## trigonal Al5InP3Sb3 in P3m1
PET-OMat-S (machine-learned potential) results
lowest optical phonon frequency at Γ (imaginary shown as negative): 30.96 cm⁻¹